Simulation summary

* polar orthorhombic (Pca21) Hf0.5Zr0.5O2 with Sb on 18.8% of the cation sites and compensating vacancies on 4.69% of the O sites, σ = 0, single SQS configuration, Hf13Zr13Sb6O61: r2SCAN+rVV10 Z*(Sb), mean 4.28 e, Z*(Hf), mean 5.30 e, Z*(Zr), mean 5.37 e, Z*(O), mean -2.69 e